Simulation summary

1. In4Ga4Se7Te (P1): rVV10 calculated HOMO-LUMO gap 0.032 eV
2. Ni5SnAs2, (001) film, approximately 11 Å thick, indexed in the unit cell of the ordered structure: PBEsol E_vac − EF 4.97 eV
3. (110) Ba2ZnIn surface (Fm-3m), thickness t = 11.6 Å: PET-MAD-S 1.6 (machine-learned potential) surface energy γ 0.44 J m⁻²
4. Al2PAs (C2): r2SCAN a 5.573 Å, lattice parameter b 16.72 Å, c 5.573 Å
5. Cu8Ti3 (C2/m): PBEsol average volume per atom 12.6 Å³ per atom
6. Y5PdIn4 (P4/mmm): HSE06 (remark: doubtful: it includes the strain energy of another functional's geometry) E_form -0.69 eV atom⁻¹
7. Ta7Cr6, (10-11) film, thickness t ≈ 8 Å: HSE06 density of states within about 0.2 eV of the Fermi energy 0.699 states/eV per atom
8. (100) Na3CrO4 surface (I-42m), thickness t = 5.0 Å: r2SCAN average distance from each atom to its closest neighbor 1.887 Å, film thickness (nucleus to nucleus) 3.778 Å, shortest interatomic contact 1.679 Å